Computed values

r2SCAN+rVV10 run on TiN(111) with a full layer of O in place of the next N layer, with adsorbed CF3COOH, adsorbed as the whole molecule, 1.08 per square nanometre (remark: an idealized termination; at best metastable, as a reacted form is lower in r2SCAN+rVV10) finished: slab deformation energy = 0.01 eV, adsorbate distortion energy = 0.01 eV, adsorbate-surface interaction energy E_int at the adsorbed geometry = -0.46 eV, change in nonlocal dispersion energy on adsorption = -0.31 eV
r2SCAN+rVV10 run on Hf(OEt)4 adsorbed on amorphous SiO2 with 4.1 Si-CH3 per nm², adsorbed as the whole molecule, 0.34 per square nanometre (remark: one small patch, and a learned potential made the glass) finished: slab deformation energy = 0.06 eV, adsorbate distortion energy = 0.25 eV, adsorbate-surface interaction energy E_int at the adsorbed geometry = -1.26 eV, change in nonlocal dispersion energy on adsorption = -0.69 eV
r2SCAN+rVV10 run on CF2 on the fluorinated rutile TiO2(110) surface carrying 5.2 terminal and 5.2 bridging F atoms per nm², adsorbed as the whole molecule, 0.87 per square nanometre (remark: the surface is metastable, as it has a lower form; at best metastable, as a reacted form is lower in r2SCAN+rVV10) finished: slab deformation energy = 0.81 eV, adsorbate distortion energy = 0.10 eV, adsorbate-surface interaction energy E_int at the adsorbed geometry = -1.24 eV, change in nonlocal dispersion energy on adsorption = -0.21 eV, ΔE_ZPE on adsorption = 0.10 eV, top harmonic vibrational wavenumber of the adsorbate = 1336 cm-1
r2SCAN+rVV10 run on SiH4 adsorbed on bare zinc-blende ZnS(110), adsorbed as the whole molecule, 0.82 per square nanometre finished: slab deformation energy = 0.04 eV, adsorbate distortion energy = 0.02 eV, adsorbate-surface interaction energy E_int at the adsorbed geometry = -0.45 eV, change in nonlocal dispersion energy on adsorption = -0.16 eV, ΔE_ZPE on adsorption = 0.05 eV, top harmonic vibrational wavenumber of the adsorbate = 2262 cm-1
r2SCAN+rVV10 run on Zr(NEtMe)4 adsorbed on bare monoclinic ZrO2(-111), adsorbed as the whole molecule, 0.75 per square nanometre finished: slab deformation energy = 1.36 eV, adsorbate distortion energy = 2.60 eV, adsorbate-surface interaction energy E_int at the adsorbed geometry = -7.53 eV, change in nonlocal dispersion energy on adsorption = -1.31 eV
r2SCAN+rVV10 run on Si2H6 adsorbed on bare CoSi2(111), ending in a Si-Co-Si trilayer, coverage 0.91 per nm², intact (remark: at best metastable, as a reacted form is lower in r2SCAN+rVV10) finished: slab deformation energy = 0.00 eV, adsorbate distortion energy = 0.01 eV, adsorbate-surface interaction energy E_int at the adsorbed geometry = -0.33 eV, change in nonlocal dispersion energy on adsorption = -0.24 eV
r2SCAN+rVV10 run on PCl3 adsorbed on bare α-Al2O3(0001), coverage 0.73 per nm², intact (remark: at best metastable, as a reacted form is lower in r2SCAN+rVV10) finished: slab deformation energy = 0.10 eV, adsorbate distortion energy = 0.08 eV, adsorbate-surface interaction energy E_int at the adsorbed geometry = -1.00 eV, change in nonlocal dispersion energy on adsorption = -0.28 eV, ΔE_ZPE on adsorption = 0.03 eV, top harmonic vibrational wavenumber of the adsorbate = 552 cm-1
r2SCAN+rVV10 run on BF3 on an a-HfO2 surface with an OH density of 6.7 nm⁻², adsorbed as the whole molecule, 0.84 per square nanometre (remark: one small patch, and a learned potential made the glass; a bond of the surface opens) finished: slab deformation energy = 1.02 eV, adsorbate distortion energy = 2.29 eV, adsorbate-surface interaction energy E_int at the adsorbed geometry = -5.31 eV, change in nonlocal dispersion energy on adsorption = -0.22 eV, ΔE_ZPE on adsorption = 0.03 eV, top harmonic vibrational wavenumber of the adsorbate = 1145 cm-1
r2SCAN+rVV10 run on RuCp2 adsorbed on Ir(111), with a quarter layer of O in fcc hollows (2×2), adsorbed as the whole molecule, 0.98 per square nanometre (remark: partly dissociated, with a bond stretched by over 18%) finished: slab deformation energy = 0.16 eV, adsorbate distortion energy = 1.92 eV, adsorbate-surface interaction energy E_int at the adsorbed geometry = -3.33 eV, change in nonlocal dispersion energy on adsorption = -0.83 eV
r2SCAN+rVV10 run on Hf precursor TDMAH adsorbed on a bare (0001)-oriented Ti substrate, adsorbed as the whole molecule, 0.84 per square nanometre (remark: may include a change of the slab's magnetic state; the slab's magnetism is unchecked; the slab's magnetism is probably much exaggerated; at best metastable, as a reacted form is lower in r2SCAN+rVV10) finished: slab deformation energy = 1.51 eV, adsorbate distortion energy = 2.69 eV, adsorbate-surface interaction energy E_int at the adsorbed geometry = -7.31 eV, change in nonlocal dispersion energy on adsorption = -1.05 eV
r2SCAN+rVV10 run on MoO2Cl2 adsorbed on bare β-Ga2O3(010), coverage 0.73 per nm², intact (remark: the surface is metastable, as it has a lower form; at best metastable, as a reacted form is lower in r2SCAN+rVV10) finished: slab deformation energy = 2.95 eV, adsorbate distortion energy = 3.88 eV, adsorbate-surface interaction energy E_int at the adsorbed geometry = -10.16 eV, change in nonlocal dispersion energy on adsorption = -0.52 eV, ΔE_ZPE on adsorption = 0.05 eV, top harmonic vibrational wavenumber of the adsorbate = 1025 cm-1
r2SCAN+rVV10 run on SiHCl3 on Mo(110) bearing a (2×1) half layer of O at threefold sites, adsorbed as the whole molecule, 0.89 per square nanometre (remark: at best metastable, as a reacted form is lower in r2SCAN+rVV10) finished: slab deformation energy = 0.01 eV, adsorbate distortion energy = 0.01 eV, adsorbate-surface interaction energy E_int at the adsorbed geometry = -0.58 eV, change in nonlocal dispersion energy on adsorption = -0.39 eV, ΔE_ZPE on adsorption = 0.01 eV, top harmonic vibrational wavenumber of the adsorbate = 2332 cm-1
r2SCAN+rVV10 run on HNMe2 adsorbed on hydroxylated bixbyite In2O3(111), with 3.4 bridging OH per nm², coverage 0.56 per nm², intact finished: slab deformation energy = 0.26 eV, adsorbate distortion energy = 0.05 eV, adsorbate-surface interaction energy E_int at the adsorbed geometry = -1.67 eV, change in nonlocal dispersion energy on adsorption = -0.33 eV
r2SCAN+rVV10 run on CH2 adsorbed on a bare TiSi2 (C54) (001) slab, adsorbed as the whole molecule, 0.64 per square nanometre (remark: the thin slab distorts; the surface is metastable, as it has a lower form) finished: slab deformation energy = 0.21 eV, adsorbate distortion energy = 0.51 eV, adsorbate-surface interaction energy E_int at the adsorbed geometry = -5.26 eV, change in nonlocal dispersion energy on adsorption = -0.14 eV, ΔE_ZPE on adsorption = 0.17 eV, top harmonic vibrational wavenumber of the adsorbate = 2894 cm-1
r2SCAN+rVV10 run on HNMe2 adsorbed on β-Si3N4(0001) with 6.0 OH and 6.0 NH per nm², adsorbed as the whole molecule, 0.67 per square nanometre (remark: the surface is metastable, as it has a lower form) finished: slab deformation energy = 0.44 eV, adsorbate distortion energy = 0.01 eV, adsorbate-surface interaction energy E_int at the adsorbed geometry = -1.30 eV, change in nonlocal dispersion energy on adsorption = -0.20 eV
r2SCAN+rVV10 run on Al(OEt)3 adsorbed on bare Cu(111), coverage 0.67 per nm², intact finished: slab deformation energy = 0.11 eV, adsorbate distortion energy = 1.19 eV, adsorbate-surface interaction energy E_int at the adsorbed geometry = -3.39 eV, change in nonlocal dispersion energy on adsorption = -0.80 eV